At the r2SCAN level, In_Zn (site 5 of 7) in Zn₇S₄Se₂Te (R3m, #160) (1 out of 21) shows a lattice constant a of 3.959 Å, a lattice constant c of 68.41 Å, a mean distance from the doped site to its 4 nearest neighbours of 2.704 Å and a change in volume per atom of 2.057 %.
At the PBE+D3(BJ) level, a nanosheet of CuSe (P4/nmm, #129) (layer count 3) shows a cleavage energy of 0.80 J/m2.
At the r2SCAN+rVV10 level, the xenotime YPO₄ (110) surface (I4₁/amd, #141) (12.2-Å-thick slab) shows an electron affinity of 2.22 eV.
At the LDA level, neutral Liᵢ in Ga₂ScN₃ (P3m1, #156) (48-atom cell, μ_i = μ_i(pure element)) shows a formation energy of 1.41 eV.
At the PBE level, the GaInS₃ (112̄0) surface (R3c, #161) (6.4-Å-thick slab) shows a surface energy of 0.27 J/m2.
At the HSE06@PBE level, the ZnMgO₂ (112̄0) surface (P3m1, #156) (9.8-Å-thick slab) shows a calculated band gap of 3.87 eV. When Mg0.5Zn0.5O (alloy) is measured, the band gap is 4.5 eV (film, metastable solid solution).
At the r2SCAN+D3(BJ) level, neutral v_Se in skippenite (Bi₂Se₂Te) (cell size N_atoms = 35) shows a mean outward shift of the defect site's first shell of neighbours of -0.111 Å and a largest shift of a host atom of 0.133 Å.
According to GFN1-xTB (tight binding), GaAlIn₆N₈ (Cm, #8) has a bulk modulus of 81 GPa.
At the MACE-MPA-0 (machine-learned potential) level, neutral v_Ga in Al₅GaN₆ (P3m1, #156) (48-atom cell, μ_i = μ_i(pure element)) shows a formation energy of 6.27 eV.
According to SevenNet-0+D3(BJ) (machine-learned potential), the (010) surface of LiInF4 (Pbcn) (17.6 Å film) has a surface energy of 0.67 J/m2.
According to r2SCAN, Ga_Al in L21 AlRu₂Ti (1 out of 8) has a lattice constant a of 6.058 Å, a mean distance from the doped site to its 8 nearest neighbours of 2.630 Å and a change in volume per atom of 0.049 %.
At the PBEsol+D3 level, neutral v_Bi (site 2 of 3) in α-Bi₂SeO₅ (cell size N_atoms = 32) shows a net spin moment of the cell of 1 μB and a largest spin moment on one atom of 0.606 μB.
According to PBE+D3(BJ), neutral Asᵢ in Al₇As₄Sb₃ (R3m, #160) (42-atom cell, μ_i = μ_i(pure element)) (remark: doubtful: it includes the strain energy of another functional's geometry) has a formation energy of 2.69 eV.
At the r2SCAN level, neutral v_Li (site 1 of 3) in TaLi₅O₅ (C2/m, #12) (cell size N_atoms = 33) shows a net spin moment of the cell of 1 μB and a largest spin moment on one atom of 0.132 μB.
According to AM05, In substituting for Sn (site 2 of 2) in Ag3Cu3Sn2 (Pm) (25% In) (remark: doubtful) has a density of states within about 0.4 eV of the Fermi level of 0.237 states/eV per atom.
According to PBE, Sn₃Si₂GeO₁₂ (P2, #3) has a hole mass (harmonic mean over directions) of 2.997 m_e.